First-principles data

1. CPbSiSn (#156): r²SCAN formation energy from the elements 0.76 eV atom⁻¹
2. orthorhombic Ba2Cu3LaO7: BLYP calculated band-gap energy 0.00 eV
3. Al2As4BGa (#8): LDA hole effective mass (harmonic mean over directions) 0.214 m0
4. Ge3Si3N8 (Cc), +1% biaxial strain in the (001) plane: CHGNet 0.3.0 (machine-learned potential) elastic strain energy 2.088 meV per atom, average of the two in-plane principal stresses (tension taken as positive) 2.803 GPa
5. CMg2 (#225): GW (G0W0 from PBE) calculated band-gap energy 1.32 eV
6. HfO6Sn2Zr (#25): r²SCAN (remark: doubtful) hole effective mass (harmonic mean over directions) 0.542 m0
7. CaGaGeH (#156): LDA (remark: without LO-TO splitting) highest-frequency Γ mode without LO–TO splitting 1240 cm⁻¹
8. ordered Ge0.6Si0.4 (#160), biaxially strained by -1.5% in the (100) plane: PBEsol c-axis lattice parameter 47.59 Å, volumetric mass density 4.285 g/cm³, nearest-neighbor distance averaged over all atoms 2.386 Å, minimum distance from Si to its nearest neighbors 2.373 Å, maximum first-shell Si–neighbour separation r_max 2.410 Å, lattice strain perpendicular to the (100) planes 0.709 %